First-principles data

HSE06-D3(BJ) gives the band of the bend of OH bonded to Si (mixed with the Si-O stretch of OH bonded to Si; one mode per cell) at the reacting site before the step O-HfCl3* + H2Se → O-HfCl2(SeH)* + HCl (earlier: HfCl4 binds at O-H and loses Cl as HCl) on α-cristobalite SiO<sub>2</sub>(101) with a single-silanol density of 4.9 nm⁻² (slab model with a cell area of 1.6 nm²) (remark: not checked against measurements) an I<sub>IR</sub> per cell (E ⊥ surface) of 53 km/mol.
DFT-PBEsol predicts that the band of the Si-H stretch of SiH bonded to three Si (5 modes per cell) at the reacting site before the step Si-H* + Hf(MeCp)2Me(OMe) → Si-Hf(MeCp)2(OMe)* + CH4 on hydrogen-terminated silicon (100)-(2×1) with one hydrogen atom at each end of every dimer (slab model with a cell area of 1.2 nm²) (remark: not checked against measurements) has an I<sub>IR</sub> per cell (E ⊥ surface) of 68 km/mol.
rev-vdW-DF2 gives the band of the O-H stretch of hydrogen-bonded OH bonded to two Zn (one mode per cell) at the reacting site before the step O-H* + O-AlCl2* → (O)2AlCl* + HCl (earlier: AlCl3 monomer binds at O-H and loses Cl as HCl) on amorphous InGaZnO<sub>4</sub> slab bearing 6.9 OH per square nanometer of surface (slab model with a cell area of 1.2 nm²) (remark: not checked against measurements; one small patch, and a learned potential made the glass; other bonds also changed, which the equation doesn't show) an I<sub>IR</sub> per cell (E ⊥ surface) of 21 km/mol.
rev-vdW-DF2 gives the band of the wag of NH2 bonded to Si (one mode per cell) at the reacting site before the step N-H* + SiMe3(NMe2) → N-SiMe3* + HNMe2 on NH<sub>2</sub>/NH-terminated amorphous Si<sub>3</sub>N<sub>4</sub> (4.3 NH<sub>2</sub>/nm², 4.3 NH/nm²) (slab model with a cell area of 1.2 nm²) (remark: not checked against measurements; one small patch, and a learned potential made the glass; less sure, as it couples to atoms that were held) an I<sub>IR</sub> per cell (E ⊥ surface) of 23 km/mol.
DFT-PBEsol gives the band of the O-H stretch of hydrogen-bonded OH bonded to two Al (the higher in wavenumber of 2 such; one mode per cell) at the reacting site after the step O-SiMe3* + ZnEt2 → O-ZnEt* + SiMe3Et (earlier: SiMe3(NMe2) binds at O-H and loses NMe2 as HNMe2) on hydroxylated α-Al<sub>2</sub>O<sub>3</sub>(0001) with a bridging OH density of 15.3 nm⁻² (slab model with a cell area of 1.4 nm²) (remark: not checked against measurements; another conformer than in r2SCAN+rVV10; the product may have lower forms) an I<sub>IR</sub> per cell (E ⊥ surface) of 0.5 km/mol.
rev-vdW-DF2 predicts that the band of the antisymmetric C-H stretch of CH3 bonded to Al (2 modes per cell) at the reacting site after the step AlMe3 → AlMe2* + Me* on clean (111) surface of rhodium (slab model with a cell area of 1.0 nm²) (remark: not checked against measurements; the product may have lower forms) has an I<sub>IR</sub> per cell (E ⊥ surface) of 0.5 km/mol.
DFT-PBEsol gives the band of the rock of CH3 bonded to N (mixed with the Ta-N stretch of N bonded to two C, Ru and Ta; the 4th highest in wavenumber of 4 such; one mode per cell) at the reacting site after the step Ta(NMe2)5 → Ta(NMe2)4* + NMe2* on clean (0001) surface of ruthenium (slab model with a cell area of 1.0 nm²) (remark: not checked against measurements; another conformer than in r2SCAN+rVV10; the product may have lower forms) an I<sub>IR</sub> per cell (E ⊥ surface) of 0.0 km/mol.
DFT-PBEsol predicts that the band of the Hf-O stretch of OH bonded to two Hf (mixed with the bend of OH bonded to two Hf; antisymmetric Hf-O stretch of O bonded to four Hf; the lower in wavenumber of 2 such; one mode per cell) at the reacting site before the step O-H* + O-Hf(OH)3* → (O)2Hf(OH)2* + H2O (earlier: HfCl4 binds at O-H and loses Cl as HCl, then H2O replaces the grafted group's Cl with OH, releasing HCl (three times)) on hydroxylated monoclinic HfO2(-111), with 2.3 terminal OH and 2.3 bridging OH per nm² (1.3 nm² cell) (remark: not checked against measurements; less sure, as it couples to atoms that were held) has an I<sub>IR</sub> per cell (E ⊥ surface) of 1.7 km/mol.